Simulation summary

With DFT-LDA, we obtain for an atomically thin sheet of AgCrO₃F (space group C2/m, monoclinic) (2-layer) an average electron effective mass of 3.43 m0. With OFR2, we obtain for BaMgO2 (space group P4/nmm) an average electron effective mass of 0.52 m0. Calculations on CuAl₂Se₃I (space group Cm, monoclinic) with r2SCAN meta-GGA yield an average electron effective mass of 0.21 m0. With r2SCAN+SOC, we obtain for Cd4ZnS3Se2 (space group Cm) an average electron effective mass of 0.13 m0. Calculations on Mg₂InPN₄ (space group Pmn2₁, orthorhombic) with r2SCAN meta-GGA yield an average electron effective mass of 0.30 m0. Calculations on FrNaH₂ (space group P4/nmm, tetragonal) with DFT (PBEsol) yield an average electron effective mass of 0.41 m0. Calculations on BeZnSn₂As₄ (space group I-4, tetragonal) with HSE06 hybrid DFT yield an average electron effective mass of 0.08 m0. With DFT-LDA, we obtain for BeZnTeS (space group Cm) an average electron effective mass of 0.39 m0. With BLYP+U, we obtain for CuAgZnBr₄ (space group P222, orthorhombic) an average electron effective mass of 0.29 m0. Calculations on RbBeF₃ (space group P2₁2₁2₁, orthorhombic) with DFT (PBEsol) yield an average electron effective mass of 0.57 m0. With DFT-LDA, we obtain for BSe (boron monoselenide) (space group Fmm2, orthorhombic) (remark: doubtful) an average electron effective mass of 0.37 m0. With TM, we obtain for ordered Sn₀.₅Ge₀.₅SSe (space group Cm, monoclinic) (remark: doubtful: differences from other cells or methods may come from unequal k-meshes, smearings or other settings) an average electron effective mass of 0.40 m0. With WC, we obtain for Al₂GeO₅ (space group Cmcm, orthorhombic) an average electron effective mass of 0.44 m0. Calculations on ZnTiO₃ (zinc metatitanate) (space group Cmc2₁, orthorhombic) with r2SCAN+rVV10 (remark: doubtful) yield an average electron effective mass of 2.32 m0. With DFT-LDA, we obtain for RbLiPbCl₆ (space group P312, trigonal) an average electron effective mass of 1.18 m0. With r2SCAN meta-GGA, we obtain for wurtz-stannite Ag₂CdSiS₄ an average electron effective mass of 0.22 m0. Calculations on W4Se7S (space group Cm) with GFN1-xTB (tight binding) (remark: doubtful) yield an average electron effective mass of 0.72 m0. With r2SCAN meta-GGA, we obtain for LaMoN₃ (space group P2₁/m, monoclinic) an average electron effective mass of 1.03 m0. With r2SCAN meta-GGA, we obtain for LiMg₂InSe₄ (space group Ama2, orthorhombic) an average electron effective mass of 0.20 m0. With HLE16, we obtain for ordered Al₂Se₂.₅S₀.₅ (space group Cm, monoclinic) an average electron effective mass of 0.35 m0. Calculations on an atomically thin sheet of SnBiSbTe₄ (space group P2/m, monoclinic) (1-layer-thick film) with SG4 yield an average electron effective mass of 0.10 m0. Calculations on ZnAlGaSiAs₄ (space group I-4, tetragonal) with DFT-LDA (remark: doubtful: the result may have an error that comes from the set-up or the analysis) yield an average electron effective mass of 0.12 m0. With r2SCAN meta-GGA, we obtain for Al2SiSe (space group I-42d) an average electron effective mass of 0.36 m0. With HSE06 hybrid DFT, we obtain for Ag2CdHg3Al2S8 (space group C2) an average electron effective mass of 0.19 m0.